First-principles data

Q: What does HSE06-D3(BJ)//r2SCAN+rVV10 give for the reaction O-H* + RuCpEt(CO)2 → O-RuEt(CO)2* + CpH (RuCpEt(CO)2 = dicarbonyl(cyclopentadienyl)(ethyl)ruthenium) at a full inhibitor layer of (dimethylamino)trimethylsilane (bound by SiMe3(NMe2) + H* → SiC3H9* + C2H7N; 2.8 per nm²), less one molecule per cell, on amorphous SiO2 with 4.1 OH per nm² (1.45 nm² cell) (remark: not checked against measurements; one patch of a glass that a learned potential made; the slab has a lower form)?
A: The transition-state energy (relative to the separated reactants) is 1.17 eV, the activation barrier (from the adsorbed state) is 1.97 eV, the shift of the transition-state energy by the inhibitor (inhibited less uninhibited surface, each at its best site) is 0.69 eV, the reaction energy (from the separated reactants to the adsorbed products) is 0.69 eV and the reaction energy (from the separated reactants to the separated products) is 1.52 eV.